DFT results

At the hybrid DFT (HSE06) level, monoclinic yttrium selenide (Y2Se3) (C2/m, #12) shows a calculated band-gap energy of 2.07 eV.

At the DFT (r2SCAN) level, Ga6NP2As3 (P3m1) shows a volume per atom of 20.0 Å^3/atom.

At the hybrid DFT (HSE06) level, rhombohedral RbSbTe2 (R-3m, #166) shows a calculated band-gap energy of 1.12 eV.

At the BEEF-vdW level, tetragonal MnBeGeSiAs4 (I-4, #82) shows a total magnetic moment per atom of 0.62 μB per atom.

In experiments on SrAl4O7 (C2/c), the optical gap is 5.11 eV (powder, doped with 15% Dy3+, combustion synthesis, UV absorption). According to CAM-B3LYP, SrAl4O7 (C2/c) (+2% biaxial strain in the (001) plane, other dimensions held) has a calculated Eg (direct) of 8.520 eV.

At the DFT (PBEsol) level, trigonal GePb2Te3 (P-3m1, #164) shows a calculated band-gap energy of 0.50 eV.

At the DFT (r2SCAN) level, Y6Co4NiPd (I4/mmm) (+2.4% uniaxial strain along [100]) shows a unit-cell parameter c of 20.27 angstrom, a density of 6.467 g/cc, an avg. NN distance rNN of 2.912 angstrom, a shortest bond length from Pd to its first coordination sphere of 2.954 angstrom, a maximum first-shell Pd–neighbour separation r_max of 3.012 angstrom and an average transverse strain of -0.591 %.

According to DFT (r2SCAN), Nb4MoSi (Cmmm) has a ΔEf of -0.19 eV per atom.

According to DFT (r2SCAN), rhombohedral Pb4SnSe2Te3 (R3m, #160) (remark: doubtful) has an electron effective mass of 0.15 mₑ.

At the SevenNet-0 (machine-learned potential) level, rhombohedral strontium bismuth zirconium oxide (SrBi2ZrO6) (R3, #146) shows a volume per atom of 16.3 Å^3/atom.

According to EAM (force field), tetragonal intermetallic Ti2AgAl8 (P4/mmm, #123) has a lowest zone-centre optic mode frequency (negative when imaginary) of 73.35 cm⁻¹.

At the DFT (LDA) level, Ti2NbZn (I4/mmm) shows a calculated band-gap energy of 0.00 eV.

At the DFT (r2SCAN) level, monoclinic magnesium bismuth arsenide (Mg2Bi3As) (C2, #5) (constrained to the Mg2Sb3As lattice) shows a calculated Eg (direct) of 0.527 eV.

At the GFN1-xTB (tight binding) level, orthorhombic GeSi5C2 (Pmm2, #25) shows a lowest zone-centre optic mode frequency (negative when imaginary) of 101.3 cm⁻¹.

According to rev-vdW-DF2, tetragonal intermetallic Sc3Pd2Mg (P4/mmm, #123) (remark: doubtful: it includes the strain energy of another functional's geometry) has a ΔEf of -0.64 eV per atom.

According to DFT (PBEsol), cubic intermetallic Cr2Ir (Fd-3m, #227) has a density of states within about 0.2 eV of the Fermi energy of 0.729 states/eV per atom.

At the DFT (PBEsol) level, rhombohedral CsLi2AsBr6 (R-3, #148) shows a volume per atom of 33.0 Å^3/atom.

At the DFT (r2SCAN) level, rhombohedral iridium nickel silicide (Ir4NiSi2) (R-3m, #166) (biaxial ε∥ = +4.5%, (0001) plane) shows a volume per atom of 14.3 Å^3/atom.

At the DFT (r2SCAN) level, trigonal intermetallic Ag2Ga3 (P-3m1, #164) shows a density of 7.550 g/cc, an avg. NN distance rNN of 2.648 angstrom, a unit-cell parameter a of 4.418 angstrom, a unit-cell parameter c of 5.528 angstrom and a mean first-shell distance at the Ga site of 2.902 angstrom.

At the DFT (r2SCAN) level, Mn6InGaC2 (Fm-3m) (-1% uniaxial strain along [001]) shows a volume per atom of 13.0 Å^3/atom.

At the HISS level, orthorhombic Ca2Au2CoNiP4 (C222, #21) (remark: doubtful: the cell isn't fully relaxed) shows a volume per atom of 16.7 Å^3/atom.

According to DFT (PBEsol), monoclinic Rb2YScSe3S (Pm, #6) has an isotropic aggregate VP of 4.220 km s⁻¹, a transverse wave speed cT in a polycrystalline solid of 2.454 km s⁻¹ and a Debye temperature ΘD from the average sound velocity of 269.1 K.

At the DFT (LDA) level, PbSi3CGe3 (Pmm2) shows a density of states within about 0.2 eV of the Fermi energy of 0.021 states/eV per atom.

According to DFT (PBEsol), rhombohedral Cd3Zn2Se2Te3 (R3m, #160) (biaxial ε∥ = +0.75%, (0001) plane) (remark: without LO-TO splitting) has a highest optical phonon frequency at Γ of 216 cm⁻¹.